DFT results

Calculations on a (0 1 0)-oriented WRuO4 surface (space group Cmmm, orthorhombic) (3.4 Å thick film) with PBEsol yield a surface energy σ of 0.91 J m⁻².
Calculations on Sn5Si3 (space group P-43m, cubic) with optB88-vdW yield a bulk modulus K of 49 GPa.